Calculated properties

With hybrid DFT (HSE06), we obtain for the (11-20) face of Pd6Ba2SiAs (R-3m, No. 166) (10.0 Å film) a work function Φ of 3.70 eV. With DFT (LDA), we obtain for the (0 1 0) face of Sn5Sr (Immm, No. 71) (6.9 Å film) (remark: doubtful: the k-mesh, or the interpolation on it, may be too coarse) a work function Φ of 4.11 eV.